Simulation summary

[WC] BaCaGe [Pnma], (100) surface, 17.0 Å film: electron affinity = 2.81 eV
[TASK] LaSeCl [Pnma], (100) slab, d_slab = 15.0 Å: electron affinity = 3.74 eV
[hybrid DFT (HSE06)] Li2O [P42/mnm], (001) surface, 12.2 Å film: electron affinity = 1.36 eV
[r2SCAN+D4] Ca3Cu2O5 [Immm], (010) slab, d_slab = 5.7 Å: electron affinity = 3.63 eV
[hybrid DFT (HSE06)] HfTeH2 [R3m], (11-20) slab, d_slab = 5.3 Å: electron affinity = 3.83 eV
[r2SCAN+SOC] FrLuS2 [R-3m], (11-20) surface, 9.9 Å film: electron affinity = 1.69 eV
[HSEsol] TiP2O6F2 [P-3], nanosheet, 1L: electron affinity = 4.74 eV
[r2SCAN+rVV10] Sr2CoWO6 [I4/m], (100) surface, 5.5 Å film (remark: not the ground state): electron affinity = 3.56 eV
[HISS] BaMgS2 [Pmmn], (010) slab, d_slab = 12.5 Å: electron affinity = 2.15 eV
[HSE06@PBE] Janus SnSSe [P3m1], nanosheet, layer count 3 (remark: doubtful): electron affinity = 5.58 eV
[HSE12s] ZrTeS4, nanosheet: electron affinity = 4.71 eV
[DFT (PBEsol)] Sr2SbBr [I4_1/amd], (101) slab, d_slab = 5.8 Å: electron affinity = 1.87 eV
[DFT (PBEsol)] CdHgTe2, Zn substituting for Hg in a sheet, 1 in 8: electron affinity = 4.09 eV
[DFT (PBEsol)] CaCdPH [P6_3mc], (11-20) slab, d_slab = 8.4 Å: electron affinity = 2.87 eV
[DFT-LDA] CsPSSe2 [Immm], (110) slab, d_slab = 22.7 Å: electron affinity = 3.48 eV
[DFT (r2SCAN)] Li2TlAsI6, (11-20) slab, slab thickness of about 11 Å, surface indexed in the ordered cell: electron affinity = 4.41 eV